First-principles data

1. hexagonal RbKNaSb (space group P-6m2): PET-MAD-S 1.6+D3(BJ) (machine-learned potential) modulus of rigidity (Hill average) 9.79 GPa, modulus of elasticity (Hill average) 23.85 GPa, ΔE relative to P-3m1 5.04 meV atom⁻¹, Poisson's ratio from the Hill-averaged bulk and shear moduli 0.218, speed of sound (longitudinal, polycrystalline) 3.063 km/s, S-wave velocity of the polycrystalline material 1.838 km/s